DFT results

With PBEsol, we obtain for NiMg$_2$S$_2$O$_2$ (Cmmm) (remark: doubtful: the cell and its end members may not have kept one structure) a formation energy referenced to the Cmmm phases of Mg$_2$NiO$_4$ and Mg$_2$NiS$_4$ of 160.1 meV atom⁻¹.
Calculations on Mg2NiSO3 (Amm2) with HSE06 (remark: doubtful: it includes the strain energy of another functional's geometry) yield a formation energy referenced to the Cmmm phases of Mg$_2$NiO$_4$ and Mg$_2$NiS$_4$ of -4.979 meV atom⁻¹.